Calculated properties

compound & system & method & rise of the Si (at 49.03 fs) [Å] & rise of the Si (at 60.52 fs) [Å] & rise of the Si (at 75.92 fs) [Å] & rise of the Si (at 93.03 fs) [Å] & rise of the Si (at 115.03 fs) [Å] \\
\hline
H-Si(111) with one Si-H bond on each topmost Si atom & recoil ejection of Si from the surface, kick along the outward normal to the Si atom, which has 4 Si-Si bonds to the surface and lies 2.26 Å below the highest atom, 1.15 nm² cell at 0 K, one trajectory after a recoil of 13.28 eV & r²SCAN molecular dynamics & 3.55 & 4.03 & 4.55 & 5.02 & 5.51 \\